the reaction AlCl3* → AlCl2* + Cl* on Al/Ni-terminated NiAl(110) precovered with 8.5 CO per nm² (0.94 nm² cell) was studied in r²SCAN+rVV10//rev-vdW-DF2 (remark: the same calculation in rev-vdW-DF2 missed its lab check on clean surfaces' barriers; the barrier may be too high, as the path starts above the reactants' lowest state; the saddle has no imaginary mode on a rigid slab), where its transition-state energy relative to the adsorbed reactant equals 0.53 eV. H2* → 2 H* on the (10-12) facet of TaSi2, Si-terminated and precovered with 5.2 Cl per nm² (1.53 nm² of surface per periodic cell) was studied in optB88-vdW//rev-vdW-DF2 (remark: the same calculation in rev-vdW-DF2 missed its lab check on clean surfaces' barriers), where its transition-state energy relative to the adsorbed reactant equals 0.33 eV, its reverse reaction barrier with respect to separately adsorbed products equals 0.78 eV and its energy of the activated complex relative to the reactant in the gas phase equals 0.24 eV. the reaction Ir(cod)(Cp)* → Ir(cod)* + (Cp)* on Ir(211) (cod: 1,5-cyclooctadiene) was studied in optB88-vdW//rev-vdW-DF2 (remark: the same calculation in rev-vdW-DF2 missed its lab check; an adsorbate's ring lies on the surface, and has nearly left its metal; the path may rise further; only an estimate, as no saddle converged), where its transition-state energy relative to the adsorbed reactant equals 1.34 eV. the elementary step CH3* → CH2* + H* on the Al/Cu-terminated θ-CuAl2(101) surface was studied in optB88-vdW//rev-vdW-DF2 (remark: the same calculation in rev-vdW-DF2 missed its lab check), where its transition-state energy relative to the adsorbed reactant equals 1.42 eV. Within r²SCAN+rVV10//rev-vdW-DF2, the ligand-dissociation step Al(acac)(CH3)* → Al(acac)* + CH3* over Ru(10-11) (acac: acetylacetonate) (remark: the same calculation in rev-vdW-DF2 missed its lab check) is found to have a transition-state energy relative to the adsorbed reactant of 0.89 eV. Within RPBE//rev-vdW-DF2, CH3N(CH3)CH2CH2N(ads) → CH3N(CH2)CH2CH2N(ads) + H(ads) on Al-terminated Ni2Al3(10-11) is found to have a transition-state energy relative to the adsorbed reactant of 1.51 eV. the reaction MoH2Cp2* → MoHCp2* + H* on Mo(321) precovered with 1.8 (Cp) per nm² (1.67 nm² of surface per periodic cell) was studied in RPBE//rev-vdW-DF2 (remark: an adsorbate's ring lies on the surface, and has nearly left its metal; an adsorbed state may be short-lived; it may split as it lands), where its transition-state energy relative to the adsorbed reactant equals 0.02 eV. Within RPBE//rev-vdW-DF2, the SiH3Cl* → SiH3* + Cl* step on Ni-terminated δ-Ni2Si(100), indexed with b < a < c, at an Si precoverage of 13.4 nm⁻² (1.05 nm² of surface per periodic cell) (remark: the reactant is unbound in this method, so this means little) is found to have a transition-state energy relative to the adsorbed reactant of 0.71 eV. the reaction HfH(cyclo[CCHCHCHCH])CpCl* → HfHCpCl* + cyclo[CCHCHCHCH]* on Hf/N-terminated HfN(100) was studied in r²SCAN+rVV10//rev-vdW-DF2 (remark: the same calculation in rev-vdW-DF2 missed its lab check), where its transition-state energy relative to the adsorbed reactant equals 1.53 eV. the reaction CCHCHCCHC* → CCHCHC* + CHC* on Rh(111) precovered with 4.0 CO per nm² (1.01 nm² cell) was studied in r²SCAN+rVV10//rev-vdW-DF2 (remark: the same calculation in rev-vdW-DF2 missed its lab check on clean surfaces' barriers; the slab's lower magnetic state isn't used), where its transition-state energy relative to the adsorbed reactant equals 1.45 eV, its reverse reaction barrier with respect to separately adsorbed products equals 1.23 eV and its ΔE_TS relative to the clean surface (gas-phase reference for both) equals 0.08 eV. the dissociation of adsorbed SiBr3I into adsorbed SiBr3 and I on Mo/Si-terminated tetragonal MoSi2(110) was studied in optB88-vdW//rev-vdW-DF2 (remark: the same calculation in rev-vdW-DF2 missed its lab check; the barrier may be too low, as DFT didn't follow the whole path), where its transition-state energy relative to the adsorbed reactant equals 0.31 eV and its energy of the activated complex relative to the reactant in the gas phase equals -2.48 eV. Within RPBE//rev-vdW-DF2, the reaction RuCl2(CO)3* → RuCl(CO)3* + Cl* on Al-terminated RuAl(100) precovered with 5.6 CH3 per nm² (1.07 nm² of surface per periodic cell) (remark: the layer rearranges into a higher form than its reference, and a lower one may exist) is found to have a transition-state energy relative to the adsorbed reactant of 0.77 eV. the reaction Ni(tmeda)Cl2* → Ni(tmeda)Cl* + Cl* on Ni/Si-terminated NiSi(010) (axes b < a < c) (tmeda: tetramethylethylenediamine) was studied in r²SCAN+rVV10//rev-vdW-DF2 (remark: the same calculation in rev-vdW-DF2 missed its lab check; may be bound too weakly, as this method favours another spin; the barrier may be too low, as DFT didn't follow the whole path; it probably has a faster way to split), where its transition-state energy relative to the adsorbed reactant equals 0.06 eV and its energy of the activated complex relative to the reactant in the gas phase equals -2.52 eV. the elementary step AlH(CH3)2* → Al(CH3)2* + H* on the Al termination of Al3Ta(110) at 7.2 nm⁻² Br precoverage (1.4 nm² of surface per periodic cell) was studied in RPBE//rev-vdW-DF2 (remark: the surface itself rearranges; the layer rearranges into a lower form than its reference; the layer has a lower arrangement that the search missed; the barrier may be too high, as the path starts above the reactants' lowest state; the saddle has no imaginary mode on a rigid slab; counts from the reactant's rearranged layer; the top may be too high, as its layer is in a higher form than the reactant's; may include a further rebuilding of the surface), where its transition-state energy relative to the adsorbed reactant equals 1.53 eV. the reaction iPr-amd* → CH3CH(CH3)NCCH3* + CH3CH(CH3)N* on Al/Cu-terminated η2-CuAl(001) (axes b < c < a) (iPr-amd: N,N'-diisopropylacetamidinate) was studied in RPBE//rev-vdW-DF2, where its transition-state energy relative to the adsorbed reactant equals 1.43 eV. the dissociation step *SiH3SiHSiH2 → *SiH2SiH + *SiH3 on the (110) facet of CoSi2 terminated by both Co and Si was studied in optB88-vdW//rev-vdW-DF2 (remark: the same calculation in rev-vdW-DF2 missed its lab check; the saddle is mainly another motion than the bond's breaking), where its transition-state energy relative to the adsorbed reactant equals 0.07 eV. Within rev-vdW-DF2, SiCl2F(ads) → SiClF(ads) + Cl(ads) on Si-terminated Mo5Si3(110) (remark: this method missed its lab check) is found to have a transition-state energy relative to the adsorbed reactant of 0.31 eV. Within rev-vdW-DF2, the reaction H2* → 2 H* on Si-terminated PtSi(011) (axes b < a < c) precovered with 11.4 F per nm² (1.58 nm² of surface per periodic cell) (remark: this method missed its lab check on clean surfaces' barriers; the surface itself rearranges; the layer rearranges into a lower form than its reference; an adsorbed state may be short-lived; the layer has a lower arrangement that the search missed; counts from the reactant's rearranged layer; the search may have missed a lower arrangement of the layer; may include a further rebuilding of the surface; the layer is metastable) is found to have a transition-state energy relative to the adsorbed reactant of 1.40 eV. Within rev-vdW-DF2, SiHCl3* → SiHCl2* + Cl* on Co/Si-terminated CoSi(100) with 1.3 iPr-amd per nm² (1.56 nm² cell, iPr-amd: N,N'-diisopropylacetamidinate) (remark: this method missed its lab check on clean surfaces' barriers; the saddle is mainly another motion than the bond's breaking) is found to have a transition-state energy relative to the adsorbed reactant of 0.13 eV and a reverse reaction barrier with respect to separately adsorbed products of 1.88 eV. Within optB88-vdW//rev-vdW-DF2, the reaction TiCpCl3* → TiCpCl2* + Cl* on Si-terminated C54-TiSi2(111) precovered with 3.3 (Cp) per nm² (1.82 nm² of surface per periodic cell) (remark: the same calculation in rev-vdW-DF2 missed its lab check on clean surfaces' barriers; only an estimate, as no saddle converged) is found to have a transition-state energy relative to the adsorbed reactant of 1.12 eV and an energy of the activated complex relative to the reactant in the gas phase of 0.27 eV. Within RPBE//rev-vdW-DF2, the reaction Ti(CH3)Cp2* → TiCp2* + CH3* on N/Ti-terminated TiN(100) (remark: the barrier may be far too high, as the path may not begin at the reactant's lowest pose) is found to have a transition-state energy relative to the adsorbed reactant of 1.09 eV. Within optB88-vdW//rev-vdW-DF2, the reaction Si2Cl6* → 2 SiCl3* on Si-terminated IrSi(011) (axes b < a < c) precovered with 3.8 PF3 per nm² (1.57 nm² of surface per periodic cell) (remark: the same calculation in rev-vdW-DF2 missed its lab check on clean surfaces' barriers; only an estimate, as no saddle converged) is found to have a transition-state energy relative to the adsorbed reactant of 2.22 eV and an energy of the activated complex relative to the reactant in the gas phase of 1.46 eV. Within r²SCAN+rVV10//rev-vdW-DF2, the elementary step RhCl(CO)2* → Rh(CO)2* + Cl* on RhAl(110) (Al/Rh termination) precovered with 5.9 Cl nm⁻² (1.01 nm² of surface per periodic cell) (remark: the same calculation in rev-vdW-DF2 missed its lab check on clean surfaces' barriers; an adsorbed state may be short-lived; the saddle has no imaginary mode on a rigid slab) is found to have a transition-state energy relative to the adsorbed reactant of 0.02 eV. the reaction WCl5* → WCl4* + Cl* on Si-terminated tetragonal WSi2(112) precovered with 7.2 H per nm² (1.24 nm² cell) was studied in optB88-vdW//rev-vdW-DF2 (remark: the same calculation in rev-vdW-DF2 missed its lab check on clean surfaces' barriers; the layer rearranges into a higher form than its reference, and a lower one may exist; the surface itself rearranges), where its transition-state energy relative to the adsorbed reactant equals 0.44 eV. the reaction SiH4* → SiH3* + H* on Si-terminated MnP-type RhSi(011) (axes b < a < c) precovered with 4.4 CH2CHCH2 per nm² (1.58 nm² of surface per periodic cell) was studied in rev-vdW-DF2 (remark: this method missed its lab check on clean surfaces' barriers; the saddle has no imaginary mode on a rigid slab; the saddle is mainly another motion than the bond's breaking), where its transition-state energy relative to the adsorbed reactant equals 0.77 eV, its reverse reaction barrier with respect to separately adsorbed products equals 1.71 eV and its energy of the activated complex relative to the reactant in the gas phase equals 0.53 eV.